DFT results

With LDA, we obtain for hexagonal copper monoxide (CuO) [P6<sub>3</sub>mc, no. 186] (remark: doubtful: it includes the strain energy of another functional's geometry) an energy relative to the P4/nmm structure of -30.99 meV/atom.
With PET-MAD-S 1.6 (machine-learned potential), we obtain for WS3 [P4/ncc] (remark: doubtful: it includes the strain energy of another functional's geometry) an energy relative to the P4/nmm structure of -149.2 meV/atom.